Calculations on the oxidative attack of aqueous H2O2, together with HF, on the Si–Ge bond of the SiGe model cluster SiH3-GeH3 (3 additional explicit water molecules, 1 M preassociated etchant, stepwise oxidation) with ωB97M-V/C-PCM//B3LYP-D4 (remark: this method missed its lab check; in ωB97M-V/SMD it lies below a neighboring minimum, so is no barrier from that side) yield a Gibbs energy of the first transition state relative to the separated reactants (Si-O forms and 4 H transfers, 25 °C) of 109.5 kJ/mol.